Computed values

Within LDA, trigonal In2SrBaP2 (P-3m1, no. 164) (remark: without LO-TO splitting) is found to have a top optical phonon of 242 cm-1. cubic CuCoNiW (F-43m, no. 216) was studied in MACE-MPA-0 (machine-learned potential), where its energy of formation equals 0.12 eV/atom.